Computed values

hydroxylated monoclinic HfO2(-111), with 2.3 terminal OH and 2.3 bridging OH per nm², F atom (bonded to Hf of the surface) of reacted ClF3 (split into ClF2 (on Hf) and F (on Hf)), coverage 0.76 per nm²; PBEsol ΔSCF on r2SCAN+rVV10 geometries (remark: not checked against measurements; other products may be lower); core-level F 1s binding-energy shift (relative to F bonded to Cl in gaseous ClF3, the mean over its unlike such atoms) -4.16 eV